Task: estimate the r²SCAN+U result for Eu2GeI6 [P-31m].
Answer: mean spins with what they induce (Eu) 6.96 μB

Q: What does DFT (r2SCAN) give for MnFeCrO$_4$ [P4$_1$22]?
A: The mean spins with what they induce (Mn) is 4.75 μB, the mean spins with what they induce (Fe) is 4.72 μB and the mean spins with what they induce (Cr) is 2.98 μB.

Task: estimate the r²SCAN+rVV10 result for Cs$_2$CrSe$_2$S [C2/c].
Answer: mean spins with what they induce (Cr) 2 μB

Q: What does r²SCAN+rVV10 give for Rb2ReI2Br4 [I4/m]?
A: The mean spins with what they induce (Re) is 3 μB.

Task: estimate the r²SCAN+U+rVV10 result for BiCrCl$_6$ [C2].
Answer: mean spins with what they induce (Cr) 3 μB

Task: estimate the r²SCAN+U+rVV10 result for Na$_6$FeBr$_2$Cl$_6$ [Fm$\bar{3}$m].
Answer: mean spins with what they induce (Fe) 4 μB

Q: What does r²SCAN+U give for AgV(SO$_4$)$_2$ [R$\bar{3}$]?
A: The mean spins with what they induce (V) is 2 μB.

Task: estimate the r²SCAN+U result for Na$_2$MnF$_4$ [Pbam].
Answer: mean spins with what they induce (Mn) 5 μB

Task: estimate the DFT (r2SCAN) result for CuMn2F9 [C2/m].
Answer: mean spins with what they induce (Mn) 2.99 μB

Q: What does r²SCAN+U give for iron borate [P2$_1$/c]?
A: The mean spins with what they induce (Fe) is 5 μB.

Q: What does r²SCAN+U give for CaNiPdO$_4$ [Imma]?
A: The mean spins with what they induce (Ni) is 2 μB.

Task: estimate the r²SCAN+U result for TlNiPdF$_5$ [Imma].
Answer: mean spins with what they induce (Ni) 2 μB